[r2SCAN shifted to the HSE06 gap] Cs2CaP4O12 (I-4): refractive index at 589 nm (E ⊥ c) = 1.58, refractive index along the c axis at 589 nm = 1.60
[r2SCAN shifted to the HSE06 gap] YTa(PO₄)₂(SO₄) (Cc): index of refraction along b at a wavelength of 589 nm = 1.66, index of refraction at 589 nm for light polarized 4° from the c-axis = 1.66, index of refraction at 589 nm approximately perpendicular to the bc-plane = 1.68
[r2SCAN+rVV10 shifted to the HSE06 gap] ordered SrBr₀.₅Cl₁.₅ (Amm2): n (E ∥ a, λ = 589 nm) = 1.67, index of refraction along b at a wavelength of 589 nm = 1.64, refractive index along the c axis at 589 nm = 1.66
[r2SCAN shifted to the HSE06 gap] LuRu3O9 (P21/m): index of refraction along b at a wavelength of 589 nm = 4.14, refractive index at 589 nm in a direction 37° from the a axis = 4.14, index of refraction at 589 nm for light polarized 41° from the c-axis = 4.85
[r2SCAN+rVV10 shifted to the HSE06 gap] CdGa2Te2Se2 (C2): index of refraction along b at a wavelength of 589 nm = 3.08, refractive index at 589 nm in a direction 65° from the a axis = 3.15, index of refraction at 589 nm for light polarized 22° from the c-axis = 3.20
[r2SCAN+rVV10 shifted to the HSE06 gap] C₁₄H₂₀N₂O₂ (P2₁/c): index of refraction along b at a wavelength of 589 nm = 1.70, refractive index at 589 nm in a direction 35° from the a axis = 1.71, index of refraction at 589 nm for light polarized 33° from the c-axis = 1.89
[r2SCAN+rVV10 shifted to the HSE06 gap] Cs₂PoBr₂Cl₄ (I4/mmm): refractive index at 589 nm (E ⊥ c) = 2.03, refractive index along the c axis at 589 nm = 2.19
[r2SCAN shifted to the HSE06 gap + spin-orbit coupling] KSr2BiF8 (I4/mmm): refractive index at 589 nm (E ⊥ c) = 1.59, refractive index along the c axis at 589 nm = 1.60
[r2SCAN shifted to the HSE06 gap + spin-orbit coupling] RaSrBiAt (R3m): refractive index at 589 nm (E ⊥ c) = 2.77, refractive index along the c axis at 589 nm = 3.19
[r2SCAN shifted to the HSE06 gap + spin-orbit coupling] CsAtCl2 (R-3m): refractive index at 589 nm (E ⊥ c) = 1.77, refractive index along the c axis at 589 nm = 2.33
[r2SCAN shifted to the HSE06 gap + spin-orbit coupling] CuAlAt4 (I-4): refractive index at 589 nm (E ⊥ c) = 2.64, refractive index along the c axis at 589 nm = 2.71
[r2SCAN+rVV10 shifted to the HSE06 gap] Tl₃DyBi₂S₆ (C2/m): index of refraction along b at a wavelength of 589 nm = 3.77, index of refraction at 589 nm for light polarized 51° from the c-axis = 3.78, refractive index at 589 nm in a direction 33° from the a axis = 3.81
[r2SCAN+U shifted to the HSE06 gap] FeInVF₆ (C2): index of refraction at 589 nm for light polarized 38° from the c-axis = 1.65, index of refraction along b at a wavelength of 589 nm = 1.66, refractive index at 589 nm in a direction 38° from the a axis = 1.70
[r2SCAN+rVV10 shifted to the HSE06 gap] C₁₀H₁₀Br₄Cl₂CuN₂ (C2/c): index of refraction along b at a wavelength of 589 nm = 1.85, n(589 nm) nearly ⊥ ab = 1.90, refractive index at 589 nm in a direction 10° from the a axis = 1.99
[r2SCAN+rVV10 shifted to the HSE06 gap] BaCuTaS4 (P21/m): index of refraction at 589 nm for light polarized 34° from the c-axis = 2.57, index of refraction along b at a wavelength of 589 nm = 2.59, refractive index at 589 nm in a direction 17° from the a axis = 2.82
[r2SCAN shifted to the HSE06 gap] SrNb(BO₃)₂ (P1̄): n(589 nm) nearly ⊥ ab = 1.80, refractive index for 589 nm light polarised at an angle of 11° to the b-axis = 2.03, refractive index at 589 nm in a direction 39° from the a axis = 2.26
[r2SCAN shifted to the HSE06 gap] Zr2CoRhAs2 (Pm): index of refraction along b at a wavelength of 589 nm = 4.93, n (E ∥ a, λ = 589 nm) = 4.96, index of refraction at 589 nm for light polarized perpendicular to the ab-plane = 5.00
[r2SCAN shifted to the HSE06 gap] Na₃In(PO₄)₂ (P2₁/c): refractive index at 589 nm in a direction 54° from the a axis = 1.62, index of refraction along b at a wavelength of 589 nm = 1.63, index of refraction at 589 nm for light polarized 20° from the c-axis = 1.63
[r2SCAN+rVV10 shifted to the HSE06 gap] Rb₂PuSe₃ (C2/m): refractive index at 589 nm in a direction 8° from the a axis = 1.96, n(589 nm) nearly ⊥ ab = 2.36, index of refraction along b at a wavelength of 589 nm = 2.58
[r2SCAN+rVV10 shifted to the HSE06 gap] SmBiO2Br2 (P4mm): refractive index at 589 nm (E ⊥ c) = 2.40, refractive index along the c axis at 589 nm = 2.27
[r2SCAN+rVV10 shifted to the HSE06 gap] Rb4K2BiAs (P-6m2): refractive index at 589 nm (E ⊥ c) = 2.50, refractive index along the c axis at 589 nm = 2.22
[r2SCAN shifted to the HSE06 gap] Ba₆Cu₃N₅ (P4₂mc): refractive index at 589 nm (E ⊥ c) = 3.24, refractive index along the c axis at 589 nm = 3.41
[r2SCAN+rVV10 shifted to the HSE06 gap] C₈H₁₈MnN₁₆O₆ (P1̄): principal refractive index at 589 nm approximately along b* = 1.48, refractive index at 589 nm in a direction 30° from the a axis = 1.73, index of refraction at 589 nm for light polarized 31° from the c-axis = 2.02
[r2SCAN+U shifted to the HSE06 gap] nickel stannate (R3c): refractive index at 589 nm (E ⊥ c) = 2.10, refractive index along the c axis at 589 nm = 2.07
[r2SCAN+rVV10 shifted to the HSE06 gap] ScPuCl5 (C2/c): refractive index at 589 nm in a direction 55° from the a axis = 1.43, index of refraction along b at a wavelength of 589 nm = 1.58, index of refraction at 589 nm for light polarized 33° from the c-axis = 1.83
[r2SCAN+U+rVV10 shifted to the HSE06 gap] ZnIn₂CrCl₆ (Cm): n(589 nm) nearly ⊥ ab = 1.95, index of refraction along b at a wavelength of 589 nm = 1.97, refractive index at 589 nm in a direction 8° from the a axis = 1.98
[r2SCAN shifted to the HSE06 gap] AgSn₄(PO₄)₆ (P1̄): refractive index for 589 nm light polarised at an angle of 34° to the b-axis = 1.45, refractive index at 589 nm in a direction 27° from the a axis = 1.57, refractive index for 589 nm light polarised at an angle of 62° to the b-axis = 1.66
[r2SCAN shifted to the HSE06 gap + spin-orbit coupling] Ba₈AgBi₅ (I4̄): refractive index at 589 nm (E ⊥ c) = 3.05, refractive index along the c axis at 589 nm = 3.18
[r2SCAN shifted to the HSE06 gap] AcInTeO₆ (P3̄1c): refractive index at 589 nm (E ⊥ c) = 1.88, refractive index along the c axis at 589 nm = 1.86
[r2SCAN+rVV10 shifted to the HSE06 gap] BaSrSeS (R3m): refractive index at 589 nm (E ⊥ c) = 2.24, refractive index along the c axis at 589 nm = 2.25
[r2SCAN+rVV10 shifted to the HSE06 gap] V₂SiTe₄ (P2₁/c): n(589 nm) nearly ⊥ ab = 3.89, refractive index at 589 nm in a direction 7° from the a axis = 4.61, index of refraction along b at a wavelength of 589 nm = 4.53
[r2SCAN shifted to the HSE06 gap] tricalcium diborate (P1̄): index of refraction at 589 nm for light polarized 51° from the c-axis = 1.69, refractive index for 589 nm light polarised at an angle of 14° to the b-axis = 1.74, refractive index at 589 nm in a direction 39° from the a axis = 1.76